Mo6PtGa intermetallic (Pm-3) by HISS+SOC (remark: doubtful) → N(E) within ~0.2 eV of E_F 0.453 states/eV per atom
Ti2Nb2CN2 (Imm2) by PBEsol → N(E) within ~0.2 eV of E_F 0.472 states/eV per atom, G_H 145.1 GPa, aggregate Young's modulus Y (VRH) 367.3 GPa, ν (Hill average) 0.266, v_L (polycrystal) 8.241 km/s, S-wave velocity of the polycrystalline material 4.656 km/s
PtNiAl2 intermetallic (I-4m2) by mBEEF → N(E) within ~0.2 eV of E_F 0.223 states/eV per atom, Fermi-surface average of v_F 8.159 10⁵ m/s, total energy with respect to the Fm-3m structure 67.87 meV/atom
lanthanum palladium iridium germanide (LaPdIrGe2) (I-4m2), using the LaCoIrGe2 cell parameters by BLYP → N(E) within ~0.2 eV of E_F 0.841 states/eV per atom
Hf2Sn intermetallic (Cmmm) by LDA → N(E) within ~0.2 eV of E_F 0.694 states/eV per atom
NbVW2 (P4/mmm) by LAK → N(E) within ~0.2 eV of E_F 0.841 states/eV per atom, Fermi-surface average of v_F 5.469 10⁵ m/s
MoTi (Pm-3m) by MS2 → N(E) within ~0.2 eV of E_F 1.789 states/eV per atom, Fermi-surface average of v_F 4.053 10⁵ m/s
Be4ZrTi intermetallic (Immm) by HISS → N(E) within ~0.2 eV of E_F 0.357 states/eV per atom, G_H 115.7 GPa, aggregate Young's modulus Y (VRH) 267.8 GPa, ν (Hill average) 0.157, v_L (polycrystal) 8.509 km/s, S-wave velocity of the polycrystalline material 5.428 km/s
TaIrCu4 intermetallic (F-43m) by TM → N(E) within ~0.2 eV of E_F 0.234 states/eV per atom
CuZn6 intermetallic (Fm-3m) by AM05 → N(E) within ~0.2 eV of E_F 0.308 states/eV per atom
V3Re intermetallic (P4/mmm) by HSE06 → N(E) within ~0.2 eV of E_F 0.698 states/eV per atom, Fermi-surface average of v_F 5.636 10⁵ m/s
VMo2 intermetallic (I4/mmm) by LDA → N(E) within ~0.2 eV of E_F 0.546 states/eV per atom, Fermi-surface average of v_F 6.647 10⁵ m/s
Mo4Cu3Pt intermetallic (Fmm2), using the Mo4Ir3Pt cell parameters by PBEsol → N(E) within ~0.2 eV of E_F 0.718 states/eV per atom
VW3 intermetallic (Immm) by PBEsol → N(E) within ~0.2 eV of E_F 0.419 states/eV per atom, Fermi-surface average of v_F 7.052 10⁵ m/s, G_H 130.8 GPa, aggregate Young's modulus Y (VRH) 341.7 GPa, ħω_p (directional average) 6.787 eV, mean ρ_0 × λ over crystal directions 9.327 10⁻¹⁶ Ω m²
Ti3NbCu2 intermetallic (P4/mmm) by PBEsol+SOC → N(E) within ~0.2 eV of E_F 1.485 states/eV per atom
Hf2TiC3 (I4/mmm) by PBEsol → N(E) within ~0.2 eV of E_F 0.140 states/eV per atom, G_H 186.1 GPa, aggregate Young's modulus Y (VRH) 448.7 GPa, single-crystal elastic constant C11 498.9 GPa, single-crystal elastic constant C12 154.2 GPa, single-crystal elastic constant C13 107.2 GPa
yttrium rhodium germanide (YRhGe3) (I4mm) by r2SCAN → N(E) within ~0.2 eV of E_F 0.279 states/eV per atom
IrCuMg4 intermetallic (P4/mmm), using the IrCuIn4 cell parameters by BLYP → N(E) within ~0.2 eV of E_F 0.367 states/eV per atom
TiHf2S2Se4 (P3m1), biaxially strained by -4.5% in the (0001) plane by HSE06+D3(BJ) → N(E) within ~0.2 eV of E_F 0.094 states/eV per atom
zirconium titanium nitride (Zr2TiN) (Immm) by optB88-vdW → N(E) within ~0.2 eV of E_F 0.819 states/eV per atom, Fermi-surface average of v_F 2.797 10⁵ m/s
yttrium gold silicide (YAuSi) (P-62m) by OFR2 → N(E) within ~0.2 eV of E_F 0.172 states/eV per atom
In2B3As2Sb3 (R3m) by r²SCAN+SOC → N(E) within ~0.2 eV of E_F 0.176 states/eV per atom
TaNbWMo3 intermetallic (Pm), using the TaNbWRu3 cell parameters by HSE12 → N(E) within ~0.2 eV of E_F 0.370 states/eV per atom
TiIr2Ga intermetallic (Fm-3m) by LDA → N(E) within ~0.2 eV of E_F 1.328 states/eV per atom, Fermi-surface average of v_F 1.828 10⁵ m/s
HfVN2 (Pmmn), on the lattice of HfTiN2 by OFR2 → N(E) within ~0.2 eV of E_F 0.592 states/eV per atom
Zr2Ir3Cd2 intermetallic (R-3m) by PBEsol → N(E) within ~0.2 eV of E_F 0.501 states/eV per atom
Ta3NbN4 (Pmm2) by HSE06 → N(E) within ~0.2 eV of E_F 0.025 states/eV per atom
Ba2IrCu intermetallic (R3m) by PBEsol → N(E) within ~0.2 eV of E_F 0.469 states/eV per atom, G_H 9.38 GPa, aggregate Young's modulus Y (VRH) 24.88 GPa, single-crystal elastic constant C11 74.32 GPa, single-crystal elastic constant C12 32.43 GPa, single-crystal elastic constant C13 6.36 GPa
Si3C (C2/m), biaxially strained by -1.5% in the (001) plane by LDA → N(E) within ~0.2 eV of E_F 0.251 states/eV per atom, E(ε) − E(0) 2.393 meV/atom, mean in-plane stress σ_∥ (positive = tensile) -1.702 GPa
MoRu2 (P-6m2) by PBEsol → N(E) within ~0.2 eV of E_F 0.918 states/eV per atom, ħω_p (directional average) 6.706 eV, intraband plasma frequency ω_p (E ∥ ab) 7.115 eV, Drude plasma energy ħω_p along the c axis 5.803 eV, mean ρ_0 × λ over crystal directions 6.071 10⁻¹⁶ Ω m², bulk resistivity × MFP, basal plane 5.300 10⁻¹⁶ Ω m²
Hf3Sn intermetallic (Pm-3m) by r2SCAN (remark: doubtful) → N(E) within ~0.2 eV of E_F 0.752 states/eV per atom
MgPdZn2 (P4/mmm) by PBEsol → N(E) within ~0.2 eV of E_F 0.291 states/eV per atom, Fermi-surface average of v_F 10.86 10⁵ m/s, G_H 36.22 GPa, aggregate Young's modulus Y (VRH) 97.43 GPa, single-crystal elastic constant C11 123.3 GPa, single-crystal elastic constant C12 105.4 GPa